Relaxed structures from a DFT study of these cases:
- bulk wurtzite Al0.67Sc0.33N; ordered alloy with zigzag chains of the rarer cation, stress-free
- bulk fcc Pt; stress-free
- a shorted capacitor of wurtzite Al0.67Sc0.33N (0001) between Pt(111) electrodes; 8 cation planes thick, ordered alloy with zigzag chains of the rarer cation, fcc Pt strained to fit the film, abrupt single-domain model

They can include metastable forms, forms that only their symmetry keeps from distorting, and reference structures, such as a clean host or a free molecule. Many lattices were held, and may come from another functional. Learned potentials proposed many of the starting structures, and made any amorphous part.

A periodic stack of film and electrode (32 Al, 1 H, 48 N, 40 Pt and 16 Sc atoms), relaxed in r2SCAN+rVV10 with its third lattice vector free:
137
Lattice="5.6364 0 0 0 9.8101 0 1.7121 -0.7326 31.5356" pbc="T T T"
Al 2.91 1.702 0
Al 0.089 3.265 0.007
Al 0.092 6.606 0.005
Al 2.907 8.168 0.002
N 2.987 1.817 1.889
N 0.171 3.154 1.897
N 0.171 6.718 1.897
N 2.987 8.054 1.889
N 5.571 0.031 2.004
N 2.758 4.937 2.026
Sc 2.012 0.031 2.33
Sc 4.832 4.937 2.344
Al 4.771 1.696 2.443
Al 1.957 3.268 2.45
Al 4.771 8.176 2.442
Al 1.956 6.604 2.451
N 4.699 1.8 4.331
N 1.885 3.166 4.344
N 1.885 6.709 4.345
N 4.698 8.074 4.331
N 2.101 0.032 4.522
N 4.919 4.938 4.57
Sc 5.66 0.032 4.837
Sc 2.832 4.937 4.844
Al 2.92 1.705 4.907
Al 5.736 3.242 4.903
Al 5.736 6.634 4.903
Al 2.92 8.17 4.907
N 2.998 1.806 6.794
N 5.816 3.134 6.79
N 5.817 6.742 6.79
N 2.998 8.07 6.794
N 5.58 0.033 7.021
N 2.766 4.938 7.088
Sc 4.902 4.938 7.226
Sc 2.033 0.033 7.311
Al 4.766 1.709 7.404
Al 1.943 3.218 7.384
Al 1.943 6.659 7.385
Al 4.766 8.167 7.404
N 4.676 1.822 9.287
N 1.86 3.139 9.271
N 1.86 6.738 9.272
N 4.675 8.055 9.287
N 4.951 4.939 9.439
N 2.104 0.034 9.49
Sc 2.873 4.938 9.504
Sc 5.642 0.033 9.785
Al 2.904 1.715 9.899
Al 5.724 3.251 9.875
Al 5.724 6.626 9.876
Al 2.904 8.163 9.899
H 1.675 4.939 11.342
N 2.969 1.831 11.78
N 5.775 3.182 11.773
N 2.575 4.939 11.842
N 5.773 6.695 11.773
N 2.968 8.048 11.78
N 5.544 0.034 11.944
Sc 2.003 0.034 12.287
Sc 4.738 4.938 12.25
Al 4.741 1.71 12.406
Al 4.74 8.169 12.407
Al 1.888 3.176 12.455
Al 1.887 6.703 12.453
N 4.663 1.819 14.277
N 1.844 3.167 14.302
N 4.859 4.937 14.344
N 1.841 6.711 14.299
N 4.662 8.059 14.279
N 2.087 0.033 14.397
Sc 5.645 0.035 14.827
Al 2.882 1.691 14.919
Al 5.675 3.282 14.906
Sc 2.81 4.941 14.909
Al 5.674 6.594 14.906
Al 2.879 8.184 14.919
N 2.931 1.792 16.79
N 5.746 3.191 16.782
N 5.743 6.68 16.782
N 2.932 8.079 16.79
N 5.525 0.036 16.925
N 2.707 4.941 16.972
Al 4.721 1.707 17.439
Al 1.901 3.26 17.44
Al 4.727 8.17 17.42
Sc 1.969 0.027 17.511
Al 1.893 6.617 17.457
Sc 4.795 4.933 17.553
Pt 1.73 2.603 19.839
Pt 4.538 2.571 19.816
Pt 1.718 7.483 19.819
Pt 4.55 7.512 19.831
Pt 3.158 0.14 19.918
Pt 5.957 0.148 19.879
Pt 5.98 5.047 19.932
Pt 3.138 5.053 19.894
Pt 3.143 1.771 22.171
Pt 5.956 1.76 22.153
Pt 1.738 4.203 22.185
Pt 4.542 4.214 22.157
Pt 3.14 6.669 22.153
Pt 5.962 6.679 22.173
Pt 1.726 9.122 22.153
Pt 4.557 9.111 22.178
Pt 4.56 0.939 24.4
Pt 1.739 0.966 24.42
Pt 3.16 3.393 24.403
Pt 5.97 3.402 24.384
Pt 1.743 5.844 24.4
Pt 4.559 5.871 24.419
Pt 3.152 8.308 24.382
Pt 5.978 8.3 24.4
Pt 5.924 0.109 26.6
Pt 3.186 0.183 26.623
Pt 4.62 2.534 26.599
Pt 3.109 5.014 26.599
Pt 6.005 5.086 26.624
Pt 1.801 7.438 26.597
Pt 1.756 2.6 26.68
Pt 4.574 7.504 26.677
Pt 4.566 4.202 28.636
Pt 1.749 9.105 28.632
Pt 6.075 1.617 28.947
Pt 3.255 6.522 28.946
Pt 3.26 1.878 28.959
Pt 1.583 4.173 29.043
Pt 6.078 6.781 28.958
Pt 4.402 9.08 29.039
N 6.364 1.147 30.972
N 3.546 2.357 30.976
N 3.544 6.049 30.971
N 6.364 7.258 30.975
N 3.894 -0.702 31.187
N 6.71 4.203 31.193
Sc 1.744 -0.702 31.275
Sc 4.564 4.204 31.28
